Calculated properties

| Compound | Symmetry | System | Method | Remark | Result |
|---|---|---|---|---|---|
| an extra Bi atom in amorphous Ti42Si8N50 | - | relaxed from the largest voids, mean over sites | RPBE on r²SCAN geometries | not checked against measurements; a learned potential made the glass | solution energy (against bulk Bi) 1.29 eV |
| bare Si₀.₅Ge₀.₅(100) slab with surface dimers buckled in a p(2 × 2) pattern | - | Si atom (in H6NSi2; bonded to 3 H and N; one of 2 alike) of reacted trisilylamine (split into SiH3 (on Ge) and H6NSi2 (on Si)), 0.82 nm⁻² coverage | HSE06 ΔSCF on r²SCAN+rVV10 geometries | not checked against measurements; one random arrangement of the alloy; other products may be lower | core-level Si 2p3/2 binding-energy shift (relative to Si bonded to 3 H and N in gaseous SiH3(NSi2H6)) -1.49 eV |
| amorphous In-Ga-O with In:Ga = 1:1 | - | O atom (bonded to 3 In and 1 Ga; 3.56 Å from the defect) at an O vacancy with one H 2.4 Å away (charge -1; as H on metal; the missing O was bonded to 1 In and 2 Ga; the metals nearest to the vacant site are Ga at 1.3 Å, In at 1.9 Å, Ga at 2.2 Å, Ga at 3.6 Å and In at 3.6 Å) | r²SCAN | such values missed their lab check; a learned potential made the glass; metals trap two of the electrons, and in HSE06 such forms are almost never as stable as charge +1 | quadrupole coupling C_Q of ¹⁷O 1.93 MHz; field-gradient asymmetry η 0.51 |
| HfSiO4 | I41/amd | F on O's site next to P on Si's site, charge -1, spin 1/2, about C1 symmetry, nucleus: O with 1 Si at 1.66 Å and 2 Hf at 2.07 to 2.28 Å, 2.87 Å from the atom with the most spin | DD-PBE0 on HSE06 geometries | this charge is never the stable one | isotropic ¹⁷O hyperfine coupling a -12.7 MHz; axial ¹⁷O hyperfine coupling b (A∥ = a + 2b) -1.93 MHz; quadrupole coupling eQVzz/h of ¹⁷O 3.25 MHz; net spin on the atom (in its Voronoi cell) 0.015 electrons |